Calculated properties

TlSbS2 in P21/c by HSE06 hybrid DFT => theoretical minimum direct band gap 1.41 eV; vs observed: TlSbS2 (P-1): smallest direct gap 1.69 eV (300 K, reflectivity)